{"compound": "NbV2SiC4", "space_group": "P3m1", "method": "TM", "average DOS within approximately ±0.2 eV of the Fermi level [states/eV per atom]": 0.594}
{"compound": "CaAuZn2Si", "space_group": "I4mm", "system": "under uniaxial strain of -2.4% in the [100] direction", "method": "PET-OMAD-S (machine-learned potential)", "V/N [Å³ per atom]": 18.0}
{"compound": "KAuSe2", "space_group": "P4/mbm", "system": "-3% (100) biaxial strain, out-of-plane dimension fixed", "method": "PET-MAD-S 1.6 (machine-learned potential)", "lowest ω_opt(Γ) (< 0 if imaginary) [1/cm]": 25.97}
{"compound": "Zr3MnO", "space_group": "Pm-3m", "system": "under uniaxial strain of -1% in the [110] direction", "method": "DFT (PBEsol)", "lowest ω_opt(Γ) (< 0 if imaginary) [1/cm]": 128.3}
{"compound": "InMnVH6", "space_group": "P312", "method": "DFT (r2SCAN)", "remark": "doubtful: the cell isn't fully relaxed; without LO-TO splitting", "maximum zone-center phonon frequency (no LO-TO splitting) [1/cm]": 1513}
{"compound": "Mo3IrAgAl3", "space_group": "P3m1", "method": "r2SCAN+rVV10", "remark": "doubtful: the average over energy may be far from the value at the Fermi level itself, and can even change the other way", "average DOS within approximately ±0.2 eV of the Fermi level [states/eV per atom]": 0.469}
{"compound": "SnPtMo2S8", "space_group": "P-6m2", "method": "BEEF-vdW", "remark": "doubtful: it relaxed to a cell whose proportions differ from the given one's by over 8%", "V/N [Å³ per atom]": 21.4}
{"compound": "Nb8Cu", "space_group": "I4/mmm", "method": "DFT (r2SCAN)", "average DOS within approximately ±0.2 eV of the Fermi level [states/eV per atom]": 1.008}
{"compound": "NaPS2", "space_group": "Cc", "method": "DFT (r2SCAN)", "m_h* (harmonic average over directions) [mₑ]": 1.129, "maximum phonon frequency at Γ (simulation cell) [1/cm]": 533.0}
{"compound": "AlBN2", "space_group": "R3m", "system": "at 3 GPa", "method": "DFT (r2SCAN)", "V/N [Å³ per atom]": 8.1}
{"compound": "MgCd2ZnS4", "space_group": "Pm", "method": "rMS-RPBEl", "calculated electronic band gap [eV]": 2.22}
{"compound": "CsLiSnBr6", "space_group": "P312", "method": "MACE-MPA-0+D3(BJ) (machine-learned potential)", "V/N [Å³ per atom]": 37.5}